Task: estimate the HSE06//r2SCAN+rVV10 result for a single Pb atom adsorbed on monolayer 1T-PtS2 (remark: the same calculation in r2SCAN+rVV10 missed its lab check on barriers; the program warned about an electronic state; may depend on the cell and k-mesh; assumes that the spin changes freely along the path).
Answer: activation energy for adatom hopping along the easiest direction 0.174 eV

Q: What does LAK on r2SCAN geometries give for an O atom (bonded to 2 In and 1 Ga; 3.61 Å from the defect) at an O vacancy with one H 4.4 Å away (charge +1; as H on metal; the missing O was bonded to 1 In and 2 Ga; the metals nearest to the vacant site are Ga at 2.1 Å, Ga at 2.5 Å, In at 2.7 Å, In at 3.1 Å and Ga at 3.2 Å) in amorphous In-Ga oxide (In:Ga = 2:1) (remark: such values missed their lab check; a learned potential made the glass)?
A: The ¹⁷O quadrupole coupling C_Q (eQV_zz/h) is 5.55 MHz.

Q: What does DFT-r2SCAN give for P segregant at the Σ3 (112)[1-10] STGB in bcc W (W substitutional site, 1.4 Å off the boundary plane, 1 solute/0.74 nm²) (remark: this method missed its lab check)?
A: The segregation energy relative to a substitutional site in bulk W (negative = favorable segregation) is -0.73 eV.

Task: estimate the PBEsol on HSE06+D3(BJ) geometries result for an S vacancy (charge -1; spin moment 1 μB; 1.5 Å into the monolayer WS2 from the interface; nearest its centre are W at 2.3 Å, W at 2.4 Å and W at 2.5 Å) in a stack of amorphous HfO2 on monolayer WS2 (remark: atoms' shifts narrowly missed their lab check; one small model of the interface).
Answer: initial-state S 2p core-level shift (CLS) in binding energy due to the defect for a single atom at 3.2 Å from its centre (higher in value of 2 inequivalent sites there) -0.35 eV, O 1s ΔBE due to the defect (initial state, single atom, r = 3.3 Å from the defect centre) -0.09 eV, O 1s ΔBE due to the defect (initial state, single atom, r = 3.7 Å from the defect centre) -0.08 eV, W 4f ΔBE due to the defect (initial state, single atom, r = 3.9 Å from the defect centre) -0.30 eV, initial-state ΔBE(W 4f) due to the defect (avg. of 2 atoms, 4.0 Å from defect center) -0.29 eV and Hf 4f ΔBE due to the defect (initial state, single atom, r = 4.0 Å from the defect centre) -0.07 eV

Task: estimate the rev-vdW-DF2 result for the elementary step Al(CH3)Br* → AlBr* + CH3* on the Al-terminated D0₂₃-ZrAl3(110) slab.
Answer: Al-C bond length in the transition state (breaking bond) 2.51 Å, modulus of the imaginary harmonic frequency of the transition structure on a rigid slab 83 cm⁻¹, Q_ads^TS (Bader, net) -0.83 e and ZPVE correction to the forward barrier height -0.01 eV

Q: What does r2SCAN + T-matrix give for Zr_{Ga} in β-gallium(III) oxide (charge state +1, on the octahedral gallium site) (remark: not checked against measurements; the defect's scattering is probably a little low; a charged defect's resonance can depend on the cell's size)?
A: The lowest-lying phonon scattering resonance frequency, phase-shift derived, sharp or broad is 2.9 THz.

Q: What does rev-vdW-DF2 give for the reaction Cu(P(CH3)3)(Cp)* → Cu(cyclo[CCHCHCHCH])(P(CH3)3)* + H* on Al-terminated θ-CuAl2(001) precovered with 21.9 Cu per nm² (1.83 nm² of surface per periodic cell) (remark: this method missed its lab check on clean surfaces' barriers; an adsorbate's ring lies on the surface, and has nearly left its metal; it may split as it lands; the layer has a lower arrangement that the search missed; the surface itself rearranges; the layer is metastable)?
A: The activation energy from the adsorbed reactant is 1.31 eV.

Q: What does rev-vdW-DF2 give for Al(EtCp)Cl2 adsorbed on Al/Ru-terminated RuAl(110) (remark: an adsorbate's ring lies on the surface, and has nearly left its metal)?
A: The Al–Cl bond distance in the adsorbate is 2.21 Å.

Q: What does TASK give for an O vacancy near the interface between amorphous Al2O3 and bixbyite In2O3(001), Al2O3 on top (at a depth of 3.0 Å in amorphous Al2O3 from interface 1, 3-fold coordinated by Al) (remark: one site in one model; a metastable level in HSE06; the same calculation in HSE06 missed its lab check)?
A: The ε(+1/0) − E_VBM of bixbyite In2O3 is 2.40 eV.

Task: estimate the r2SCAN ΔSCF on r2SCAN+rVV10 geometries result for a C atom (in C5H7NiO2; bonded to 3 H and C; one of 2 alike) of the adsorbed product of the step Si-H* + Ni(acac)2 → Si-Ni(acac)* + Hacac on Si(100)-(2×1), with one H on each dimer atom (coverage 0.85 per nm²) (remark: not checked against measurements; the product may have lower forms).
Answer: core-level C 1s binding-energy shift (relative to C bonded to 3 H and C in gaseous Ni(acac)2) -0.81 eV, initial-state part of the C 1s shift (relative to C bonded to 3 H and C in gaseous Ni(acac)2) 0.31 eV and final-state (screening) part of the C 1s shift (relative to C bonded to 3 H and C in gaseous Ni(acac)2) -1.12 eV

Task: estimate the DFT-r2SCAN result for one He atom captured by the Al monovacancy in TiAlN2 (I41/amd, no. 141) (He with 6×N and 4×Al neighbours, one Ti shifted from its own site to an Al site) (remark: not checked against measurements; the lone vacancy reconstructs, with one Ti atom moved from its own site to a site of Al).
Answer: Eb of interstitial He to the vacancy (no ZPE, Eb > 0 for attraction) 3.98 eV and binding energy Eb between the vacancy and the He interstitial (zero-point vibrations included, positive if binding is favourable) 4.03 eV

Q: What does HSE06 ΔSCF on r2SCAN+rVV10 geometries give for an O atom (in HO2; bonded to H and O, and to In of the surface) of reacted H2O2 (split into HO2 (on In) and H (on O)) on clean bixbyite In2O3(111) surface (θ = 0.56 nm⁻²) (remark: not checked against measurements; other products may be lower; less sure, as electrons probably drifted into a level that the hole pulls down)?
A: The ΔEB(O 1s) relative to gas-phase H2O2 (O bonded to H and O) is -1.62 eV.

Q: What does rev-vdW-DF2 give for the Ru_2 cluster on α-cristobalite SiO2(101) (2.4 OSiMe3/nm², 2.4 OH/nm²) (minimum-energy configuration found, non-reacted with the surface) (remark: the same calculation in r2SCAN+rVV10 missed its lab check; may include a change of the surface itself; an atom lies within the surface; rests on an intact structure that is metastable against reacting with the surface; the flat form isn't level)?
A: The energy per atom to break the cluster up completely into isolated adatoms on the surface is 1.33 eV, the energy required to detach a single atom from the cluster onto the bare surface as an isolated adatom is 2.66 eV, the formation energy per metal atom (reference: bulk metal) is 4.76 eV and the binding energy per atom relative to free atoms (positive = bound) is 2.40 eV.

Q: What does DFT-r2SCAN give for gallium antimonide (GaSb) (F-43m, no. 216) ((111)[11-2] shear at a constant hydrostatic pressure of 4 GPa, other stress components relaxed, stress and strain relative to the hydrostatic state)?
A: The shortest Ga–Sb bond length at peak stress among bonds present in the unstrained crystal is 2.59 Å and the d_max(Ga–Sb) at peak stress over pairs that are neighbors at zero strain is 2.64 Å.

Q: What does LAK on r2SCAN geometries give for an In atom (bonded to 5 O; 3.55 Å from the defect) at interstitial H (charge -1; as H on metal; nearest metals In at 1.8 Å, In at 1.9 Å, In at 2.8 Å, Ga at 3.1 Å and In at 3.5 Å) in a-In–Ga–Zn–O with cation ratio In:Ga:Zn = 5:1:6 (remark: such values missed their lab check, which had only other elements; a learned potential made the glass; usually not the lowest form at this charge; includes a lasting rearrangement of the glass; the sign means little, as η is near 1)?
A: The ¹¹⁵In nuclear quadrupole coupling constant (C_Q) is -191 MHz.

Task: estimate the ωB97X-D3(BJ) result for the gas-phase proton-transfer reaction Ga(C2H5)3 + HBr → Ga(C2H5)2Br + C2H6.
Answer: reacting Ga-C bond length in reactant 1 1.98 Å, Ga–C Mayer bond order in the first reactant (reacting bond) 1.01, Ga partial charge in the first reactant (Hirshfeld scheme) 0.50 e, length of the reacting H–Br bond in the second reactant 1.42 Å and BO_Mayer(H–Br) of the reacting bond in reactant 2 0.99

Task: estimate the TASK result for oxygen interstitial close to the amorphous ZrO2/amorphous Al2O3 interface (0.9 Å deep in the a-Al2O3 layer measured from interface 1, with bonds to 2 Al and 1 Zr when charged +2, and to 3 Al when charged -2) (remark: one site in one model; the defect moves or rebonds away from this site; not converged with the cell's size; its depth differs with its charge; the same calculation in HSE06 missed its lab check).
Answer: (0/-2) charge transition level above the VBM of amorphous ZrO2 1.60 eV

Task: estimate the DFT-r2SCAN result for an O atom (bonded to 1 In and 3 Zn; 3.35 Å from the defect) at interstitial H (charge -1; as H on metal; nearest metals Zn at 1.6 Å, In at 1.9 Å, Ga at 3.4 Å, Zn at 3.5 Å and Zn at 3.5 Å) in a-In–Ga–Zn–O with cation ratio In:Ga:Zn = 2:1:2 (remark: not checked against measurements; a learned potential made the glass; usually not the lowest form at this charge; without the cell's charged background, about 0.2 eV higher per unit of positive charge; with the core hole its sign may differ).
Answer: initial-state O 1s core-level shift (CLS) from the mean O binding energy in the defect-free film 0.01 eV and O 1s BE shift (initial state only, same atom, defective minus pristine) 0.16 eV

Task: estimate the harmonic transition-state theory on r2SCAN+rVV10//rev-vdW-DF2 result for the surface reaction Al(N(CH3)2)3(a) → Al(N(CH3)2)2(a) + N(CH3)2(a) on Al/Ni-terminated NiAl(110) with a preadsorbed PF3 density of 3.7 nm⁻² (1.64 nm² of surface per periodic cell) (remark: the same calculation in rev-vdW-DF2 missed its lab check on clean surfaces' barriers; may be too fast, as any rise to the separated fragments isn't counted).
Answer: log10(reaction probability per collision from the gas) at 300 °C, site blocking by the layer ignored -1.9

Task: estimate the RPBE//rev-vdW-DF2 result for CH2OH* → HCHO* + H* on Si-terminated HfSi(210) (b < c < a).
Answer: activation energy from the adsorbed reactant 0.74 eV

Task: estimate the binary-encounter-Bethe (BEB) theory on G0W0 levels//ωB97X-D3(BJ) result for gaseous BCl2(NMe2) (name: dichloro(dimethylamino)borane) (remark: not checked against measurements).
Answer: electron-impact TICS at 10 eV 0.00635 Å², electron-impact TICS at 12 eV 0.355 Å², electron-impact TICS at 15 eV 1.99 Å², electron-impact TICS at 20 eV 5.77 Å², electron-impact TICS at 30 eV 11.2 Å² and electron-impact TICS at 50 eV 15.7 Å²

Task: estimate the r2SCAN+rVV10 result for a RuO2(100)(O-terminated)/Hf0.5Zr0.5O2(001)/RuO2(100)(O-terminated) supercell in short circuit, with Hf0.5Zr0.5O2 in the monoclinic P21/c phase (8 cation planes thick, ordered alloy, clamped to the polar phase's lattice, twofold axis a along the polar phase's long axis, rutile RuO2 strained to fit the film, abrupt single-domain model, at the narrower of its two interfaces) (remark: not checked against measurements; the film reconstructed here).
Answer: 2D density of Hf(film)···O(electrode) close contacts 5.0 per nm², minimum Hf(film)–O(electrode) interatomic distance d_min 2.10 Å, average Hf(film)–O(electrode) bond length 2.17 Å, 2D density of Hf(film)···Ru(electrode) close contacts 7.6 per nm², minimum Hf(film)–Ru(electrode) interatomic distance d_min 2.79 Å and average Hf(film)–Ru(electrode) bond length 3.34 Å

Q: What does rev-vdW-DF2 give for an ordered monolayer of the amine C4H11N (R-NH2 → RNH2*, R = butyl) on bare rutile TiO2(110) (3.49 molecules per nm², 2 per cell) (remark: not checked against measurements; sensitive to the slab's thickness)?
A: The energy of reaction per attached molecule starting from the unfunctionalised substrate and the gas (negative if downhill) is -1.48 eV and the area-normalized reaction energy with respect to the uncoated substrate and the vapor (negative values favorable) is -5.1 eV/nm².

Task: estimate the HISS result for N on O's site in monoclinic ZrO2 (P21/c) (on the O site with 3 Zr neighbours at a mean 2.09 Å, net spin 1 μB at charge +4 and 0 μB at charge +3, in a metastable form at charge +3) (remark: it has rearranged away from the named sites; one charge is never the lowest (negative U); such values missed their lab check).
Answer: PL band width W(0 K) for electron capture by the +4 state 0.53 eV

Task: estimate the RPBE//rev-vdW-DF2 result for the reaction NiCl2* → NiCl* + Cl* on Ni-terminated δ-Ni2Si(100) (axes b < a < c) precovered with 7.6 CH3 per nm² (1.05 nm² cell) (remark: the saddle has no imaginary mode on a rigid slab; the layer rearranges into a higher form than its reference, and a lower one may exist; the search may have missed a lower arrangement of the layer; the reactant is unbound in this method, so this means little).
Answer: activation energy from the adsorbed reactant 0.19 eV

Q: What does r2SCAN-D4//ωB97X-D3(BJ) give for the reactant complex of the gas-phase oxidative addition IrCp + NH3 → IrH(NH2)Cp (triplet) (remark: not checked against measurements; strong spin-orbit coupling is left out)?
A: The enthalpy change from the free reactants at 298 K is -163.1 kJ/mol.

Q: What does ωB97M-V with measured sublimation enthalpies and rev-vdW-DF2's formation energy of the solid give for the reaction 1/2 [ScCl3]2(g) + 4 SiH3N(CH3)2(g) → ScSi(s) + 4 CH3NCH2(g) + 3 SiH3Cl(g) + 7/2 H2(g) (remark: this method missed its lab check)?
A: The enthalpy of reaction at 298 K is 6.62 eV.

Task: estimate the DD-r2SCAN result for the (Sn_{Hf}–C_{O}) defect complex in monoclinic hafnia (O site type: 3 × Hf at mean 2.08 Å, spin polarization 1 μB at q = +3 and 0 μB at q = +2) (remark: it has rearranged away from the named sites; one charge is never the lowest (negative U)).
Answer: configuration-coordinate difference ΔQ between the q = +3 and q = +2 equilibrium geometries 2.57 amu^½ Å and maximum atomic displacement between charge states +3 and +2 0.28 Å

Task: estimate the DFT-r2SCAN result for a suspended (10-11)-oriented film, 1.13 nm in thickness, of niobium disilicide (NbSi2) (P6222, no. 180) ([1-210] transport at 300 K, 29-atomic-layer slab with two Si-terminated surfaces, each cleaved 0.67 Å above the underlying Si layer, from projections onto atom-centered spheres) (remark: partly reconstructed from the ideal cut).
Answer: ballistic conductance projected onto layer 1 from the top (Si), normalised to the total 0.8 %, ballistic conductance projected onto layer 2 from the top (Si), normalised to the total 2.0 %, ballistic conductance projected onto layer 3 from the top (Si), normalised to the total 1.0 %, ballistic conductance projected onto layer 4 from the top (Si), normalised to the total 0.7 %, ballistic conductance projected onto layer 5 from the top (Nb), normalised to the total 6.9 % and ballistic conductance projected onto layer 6 from the top (Nb), normalised to the total 10.5 %

Q: What does optB86b-vdW give for HfSe2 with a parallel MgBr2 layer on top displaced halfway from AbC AbC to AbC BcA registry (stacking listed bottom to top, anions in uppercase, layers strained to a common in-plane lattice constant) (remark: not checked against measurements)?
A: The dipole potential step (upper vacuum relative to lower vacuum) is 108.0 mV.

Q: What does a mean-field microkinetic model on RPBE//rev-vdW-DF2 (worse than guessing on published processes) give for thermal ALD of CoSi on Co/Si-terminated CoSi(100) from Co(iPr-amd)2, then Si2Cl6, then H2 (doses: 10 Pa for 2 s then 100 Pa for 10 s then 100 Pa for 10 s, with 5 s purges, iPr-amd: N,N'-diisopropylacetamidinate) (remark: this model missed its lab check; growth from the precursor alone may be false; the precursor already loosens a ligand as it lands; the model has no sink for the precursor's carbon, so any that stays limits growth; the precursor may be bound too weakly, as this method favours another spin; no growth of CoSi; that may be false, as this functional puts deposition too far uphill)?
A: The net number of Co atoms deposited per unit area per cycle at 100 °C is 0.00 atoms/nm², the net number of Si atoms deposited per unit area per cycle at 100 °C is 0.00 atoms/nm², the net number of Co atoms deposited per unit area per cycle at 200 °C is 0.00 atoms/nm², the net number of Si atoms deposited per unit area per cycle at 200 °C is 0.00 atoms/nm², the net number of Co atoms deposited per unit area per cycle at 300 °C is 0.00 atoms/nm² and the net number of Si atoms deposited per unit area per cycle at 300 °C is 0.00 atoms/nm².

Task: estimate the DFT-HSE06 result for vanadium at the Mg position in periclase (magnesium oxide) (net spin moment: 1 μB for charge +2, 2 μB for charge +1) (remark: such values missed their lab check).
Answer: Franck–Condon relaxation energy in charge state +2 after a vertical transition from charge state +1 1.25 eV, Huang–Rhys S of the final charge state +2 after a vertical transition at the geometry of charge state +1 16, effective phonon energy ħΩ in charge state +2, along the +2/+1 configuration coordinate 74 meV, Franck–Condon relaxation energy in charge state +1 after a vertical transition from charge state +2 1.29 eV, Huang–Rhys S of the final charge state +1 after a vertical transition at the geometry of charge state +2 17 and effective phonon energy ħΩ in charge state +1, along the +2/+1 configuration coordinate 70 meV